Computed values

Formula  System  Functional  Remark  Result
amorphous In-Zn oxide (In:Zn = 1:3)  O atom (bonded to 1 In and 3 Zn; 2.90 Å from the defect) at an O vacancy with one H 3.4 Å away (charge -1; as H on metal; the missing O was bonded to 4 Zn; the metals nearest to the vacant site are In at 1.8 Å, Zn at 1.9 Å, Zn at 1.9 Å, Zn at 2.7 Å and Zn at 3.1 Å)  LAK on r2SCAN geometries  such values missed their lab check; a learned potential made the glass; it may ionize in a larger cell; metals trap two of the electrons, and in HSE06 such forms are almost never as stable as charge +1  quadrupole coupling C_Q of ¹⁷O -2.02 MHz
amorphous In-Ga-Zn-O (In:Ga:Zn = 3:1:1)  O atom (bonded to 3 In and 1 Ga at 2.00 to 2.29 Å), pristine, quenched model 5  DFT (r2SCAN)  such values missed their lab check; a learned potential made the glass  quadrupole coupling C_Q of ¹⁷O 1.81 MHz; field-gradient asymmetry η 0.70
a-InGaO (In:Ga = 1:2)  O atom (bonded to 3 In and 1 Ga; 3.86 Å from the defect) at interstitial H (charge -1; as a hydroxyl; nearest metals Ga at 2.4 Å, In at 2.6 Å, Ga at 2.7 Å, Ga at 2.8 Å and Ga at 3.1 Å)  LAK on r2SCAN geometries  such values missed their lab check; a learned potential made the glass; metals trap two of the electrons, and in HSE06 such forms are almost never as stable as charge +1; includes a lasting rearrangement of the glass  quadrupole coupling C_Q of ¹⁷O 3.09 MHz
amorphous In-Zn oxide (In:Zn = 2:1)  O atom (bonded to 3 In; 1.73 Å from the defect) at interstitial H (charge +1; as a hydroxyl; nearest metals In at 2.6 Å, In at 2.7 Å, In at 3.0 Å, In at 3.1 Å and In at 3.1 Å)  HSE06 on r2SCAN geometries  such values missed their lab check; a learned potential made the glass; includes a lasting rearrangement of the glass  quadrupole coupling C_Q of ¹⁷O -2.50 MHz
amorphous InGaZnO$_{4}$ quenched at 3 K/ps  O atom (bonded to 3 In and 1 Zn; 2.83 Å from the defect) at an O vacancy (charge +2; the missing O was bonded to 2 In, 1 Ga and 1 Zn; nearest metals Zn at 2.3 Å, Ga at 2.3 Å, In at 2.4 Å, In at 2.4 Å and Zn at 3.7 Å)  LAK on r2SCAN geometries  such values missed their lab check; a learned potential made the glass  quadrupole coupling C_Q of ¹⁷O -1.80 MHz
amorphous In-Ga oxide (In:Ga = 3:1)  O atom (bonded to 2 In and 1 Ga; 3.61 Å from the defect) at interstitial H (charge -1; as a hydroxyl; nearest metals Ga at 2.3 Å, In at 2.7 Å, In at 2.8 Å, In at 2.9 Å and In at 3.1 Å)  DFT (r2SCAN)  such values missed their lab check; a learned potential made the glass; metals trap two of the electrons, and in HSE06 such forms are almost never as stable as charge +1; includes a lasting rearrangement of the glass  quadrupole coupling C_Q of ¹⁷O 4.84 MHz; field-gradient asymmetry η 0.30
amorphous In-Ga-Zn-O (In:Ga:Zn = 1:3:6)  O atom (bonded to 1 In, 1 Ga and 2 Zn; 2.38 Å from the defect) at an O vacancy with one H 2.9 Å away (charge -1; as H on metal; the missing O was bonded to 1 Ga and 3 Zn; the metals nearest to the vacant site are Zn at 1.7 Å, Ga at 1.7 Å, Zn at 1.7 Å, Zn at 2.6 Å and Zn at 2.9 Å)  LAK on r2SCAN geometries  such values missed their lab check; a learned potential made the glass; metals trap two of the electrons, and in HSE06 such forms are almost never as stable as charge +1; the sign means little, as η is near 1  quadrupole coupling C_Q of ¹⁷O -0.78 MHz
a-GaZnO (Ga:Zn = 1:5)  O atom (bonded to 1 Ga and 3 Zn; 2.49 Å from the defect) (the higher in coupling of 2 such) at an O vacancy holding one H (charge +1; as H on metal; the missing O was bonded to 5 Zn; nearest metals Zn at 1.9 Å, Zn at 2.3 Å, Zn at 2.3 Å, Zn at 2.4 Å and Zn at 2.7 Å)  DFT (r2SCAN)  such values missed their lab check; a learned potential made the glass  quadrupole coupling C_Q of ¹⁷O -3.05 MHz; field-gradient asymmetry η 0.20
a-GaZnO (Ga:Zn = 5:1)  O atom (bonded to 2 Ga and 2 Zn; 3.38 Å from the defect) at interstitial H (charge +1; as a hydroxyl; nearest metals Ga at 2.4 Å, Ga at 2.4 Å, Ga at 2.6 Å, Zn at 2.7 Å and Zn at 3.1 Å)  DFT (r2SCAN)  such values missed their lab check; a learned potential made the glass  quadrupole coupling C_Q of ¹⁷O 2.91 MHz; field-gradient asymmetry η 0.74
a-GaZnO (Ga:Zn = 2:1)  O atom (bonded to 2 Ga and 1 Zn; 3.68 Å from the defect) at an O vacancy (charge +2; the missing O was bonded to 2 Ga and 1 Zn; nearest metals Zn at 1.9 Å, Ga at 1.9 Å, Ga at 3.0 Å, Zn at 3.3 Å and Ga at 3.5 Å)  LAK on r2SCAN geometries  such values missed their lab check; a learned potential made the glass  quadrupole coupling C_Q of ¹⁷O 4.89 MHz
amorphous In-Ga-Zn-O (In:Ga:Zn = 1:4:1)  O atom (bonded to 2 Ga and 1 Zn; 3.07 Å from the defect) at interstitial H (charge -1; as a hydroxyl; nearest metals Zn at 2.3 Å, Ga at 2.3 Å, In at 2.5 Å, Ga at 2.8 Å and Ga at 3.0 Å)  DFT (r2SCAN)  such values missed their lab check; a learned potential made the glass; metals trap two of the electrons, and in HSE06 such forms are almost never as stable as charge +1  quadrupole coupling C_Q of ¹⁷O 6.27 MHz; field-gradient asymmetry η 0.71
a-InGaO (In:Ga = 1:1)  O atom (bonded to 1 In and 2 Ga; 3.07 Å from the defect) at an O vacancy holding one H (charge +1; as H on metal; the missing O was bonded to 2 In and 2 Ga; nearest metals Ga at 2.1 Å, In at 2.2 Å, Ga at 2.4 Å, In at 2.9 Å and In at 3.4 Å)  HSE06 on r2SCAN geometries  such values missed their lab check; a learned potential made the glass; the structure isn't a minimum in HSE06  quadrupole coupling C_Q of ¹⁷O 5.29 MHz
amorphous In-Ga-Zn oxide (In:Ga:Zn = 10:1:1)  O atom (bonded to 2 In and 1 Ga at 1.86 to 2.10 Å), defect-free, quenched sample 7  DFT (r2SCAN)  such values missed their lab check; a learned potential made the glass  quadrupole coupling C_Q of ¹⁷O 5.40 MHz; field-gradient asymmetry η 0.61
a-InGaO (In:Ga = 2:1)  O atom (bonded to 4 In at 2.20 to 2.23 Å), pristine, quenched model 6  HSE06 on r2SCAN geometries  such values missed their lab check; a learned potential made the glass; the sign means little, as η is near 1  quadrupole coupling C_Q of ¹⁷O 3.43 MHz
a-GaZnO (Ga:Zn = 1:2)  O atom (bonded to 1 Ga and 3 Zn; 2.68 Å from the defect) at an O vacancy holding one H (charge +1; as H on metal; the missing O was bonded to 3 Ga; nearest metals Ga at 1.8 Å, Ga at 1.9 Å, Ga at 2.5 Å, Zn at 3.4 Å and Zn at 3.6 Å)  LAK on r2SCAN geometries  such values missed their lab check; a learned potential made the glass; includes a lasting rearrangement of the glass  quadrupole coupling C_Q of ¹⁷O -2.46 MHz
amorphous In-Ga-Zn oxide (In:Ga:Zn = 2:3:1)  O atom (bonded to 1 In, 1 Ga and 2 Zn at 1.97 to 2.28 Å), defect-free, quenched sample 6  HSE06 on r2SCAN geometries  such values missed their lab check; a learned potential made the glass  quadrupole coupling C_Q of ¹⁷O -2.99 MHz